Computed values

amorphous In2O3, In atom (bonded to 5 O; to 6 O without the defect; 2.45 Å from the defect) at an O vacancy holding two H (charge 0; as two H on metals; the missing O was bonded to 4 In; nearest metals In at 2.0 Å, In at 2.2 Å, In at 2.3 Å, In at 2.4 Å and In at 3.3 Å)
functional: LAK on r2SCAN geometries
remark: such values missed their lab check, which had only other elements; a learned potential made the glass
nuclear quadrupole interaction constant C_Q(¹¹⁵In): 108 MHz

amorphous In-Ga-Zn oxide (In:Ga:Zn = 2:3:1), In atom (with a share of the trapped electrons; neighbours O at 2.17, 2.31 and 2.47 Å; nearest metal Ga at 2.87 Å; 1.45 Å from the defect) at an O vacancy with one H 2.0 Å away (charge -1; as H on metal; the missing O was bonded to 1 In and 2 Ga; the metals nearest to the vacant site are In at 1.5 Å, Ga at 2.0 Å, Ga at 2.6 Å, Zn at 3.3 Å and Ga at 3.4 Å)
functional: HSE06 on r2SCAN geometries
remark: such values missed their lab check, which had only other elements; a learned potential made the glass; it may ionize in a larger cell; metals trap two of the electrons, and in HSE06 such forms are almost never as stable as charge +1; the sign means little, as η is near 1
nuclear quadrupole interaction constant C_Q(¹¹⁵In): 292 MHz
electric field gradient asymmetry parameter: 0.99

amorphous In-Ga oxide (In:Ga = 1:2), In atom (with a share of the trapped electrons; neighbours O at 2.06, 2.12, 2.36 and 2.36 Å; nearest metal Ga at 2.60 Å; 3.05 Å from the defect) at interstitial H (charge -1; as a hydroxyl; nearest metals Ga at 2.5 Å, Ga at 2.6 Å, In at 2.8 Å, In at 3.0 Å and In at 3.1 Å)
functional: DFT (r2SCAN)
remark: such values missed their lab check, which had only other elements; a learned potential made the glass; metals trap two of the electrons, and in HSE06 such forms are almost never as stable as charge +1; includes a lasting rearrangement of the glass
nuclear quadrupole interaction constant C_Q(¹¹⁵In): -416 MHz
electric field gradient asymmetry parameter: 0.85

amorphous oxide with a metal composition of In:Ga:Zn = 3:2:1, In atom (with a share of the trapped electrons; neighbours O at 2.11, 2.11, 2.21, 2.45 and 2.50 Å; nearest metal Ga at 3.05 Å; 3.49 Å from the defect) at interstitial H (charge -1; as a hydroxyl; nearest metals Ga at 2.5 Å, In at 2.7 Å, In at 2.9 Å, In at 2.9 Å and In at 3.0 Å)
functional: HSE06 on r2SCAN geometries
remark: such values missed their lab check, which had only other elements; a learned potential made the glass; it may ionize in a larger cell; metals trap two of the electrons, and in HSE06 such forms are almost never as stable as charge +1; includes a lasting rearrangement of the glass
nuclear quadrupole interaction constant C_Q(¹¹⁵In): -221 MHz
electric field gradient asymmetry parameter: 0.55